Formula & Symmetry & Case & Theory & Result \\
\hline
triclinic Cu$_{16}$AlB$_{15}$OSe$_{31}$ & P1, no. 1 & - & r²SCANh & calculated energy band gap 2.33 eV \\
cubic Ce$_{3}$Ni$_{3}$Sb$_{4}$ & I$\bar{4}$3d, no. 220 & - & r²SCAN+rVV10 & density ρ 8.52 g cm⁻³; energy relative to competing phases -52 meV atom⁻¹; crystal binding energy relative to isolated atoms 4.84 eV/atom \\
orpiment (As$_{2}$S$_{3}$) & - & $\mathrm{Ge_{As}}$ & r²SCAN+rVV10, against HSE06's band edges & E$_{C}$ − E$_{D}$ 1.62 eV; acceptor ionisation energy (E$_{A}$ − E$_{V}$) 1.16 eV; depth of the deepest CTL from the closest band edge 1.16 eV; peak position of the acceptor luminescence band 0.94 eV; classical capture barrier height in the configuration coordinate diagram 0.36 eV \\
RhPt2Cu & Cmmm & - & r2SCAN & DFT-r2SCAN adsorption energy of atomic hydrogen -0.58 eV; OOH adsorption energy (r2SCAN) 3.35 eV; E$_{ads}$(H) − E$_{ads}$(OOH) (r²SCAN) -3.93 eV \\